r²SCAN run on AlNi in Pm3̄m, cubic, free-standing 1.46 nm diameter [110] nanowire, 58-atom Al₂₉Ni₂₉ repeat unit, axial transport at 300 K (remark: not checked against measurements; a slightly lower magnetic state may exist) finished: Sharvin conductance at a Fermi-level offset of -0.2 eV = 12.8 G₀, Sharvin conductance at a Fermi-level offset of -0.1 eV = 13.3 G₀, Sharvin conductance at a Fermi-level offset of +0.1 eV = 15.6 G₀, Sharvin conductance at a Fermi-level offset of +0.2 eV = 16.3 G₀
r2SCAN+rVV10 in VASP run on SF6 adsorbed on TiN(111), with a full layer of O in the places of the next N, and H on one O in three, coverage 1.08 per nm², intact (remark: not checked against measurements; an idealized termination; at best metastable, as a reacted form is lower in r2SCAN+rVV10) finished: adsorption energy (negative if bound) = -0.31 eV
ωB97M-V//r2SCAN+rVV10 run on GaN(0001), with three Cl for every four top Ga atoms, etch step *GaCl + *N + HF(g) + HF(g) → *GaCl-F + *N-H + HF(g) (HF splitting its H-F bond over GaCl and N, with a second HF as the proton's relay), at a site where one N atom starts bonded to Ga at 1.93, Ga at 1.94, Ga at 1.95, Ga at 1.98 Å, 1.05 nm² cell (remark: not checked against measurements; a better way to the gas may need less; other bonds change too; the polar slab has an unscreened field; the product isn't quite the equation's) finished: energy to desorb the gaseous product = 0.06 eV
HSE06 on r2SCAN geometries run on amorphous InGaO_x (In/Ga = 3/1), In atom (bonded to 6 O; to 5 O without the defect; 2.54 Å from the defect) at interstitial H (charge -1; as a hydroxyl; nearest metals In at 2.5 Å, In at 2.7 Å, In at 2.7 Å, In at 2.7 Å and In at 2.8 Å) (remark: such values missed their lab check, which had only other elements; a learned potential made the glass; it may ionize in a larger cell; metals trap two of the electrons, and in HSE06 such forms are almost never as stable as charge +1) finished: C_Q(¹¹⁵In) = -187 MHz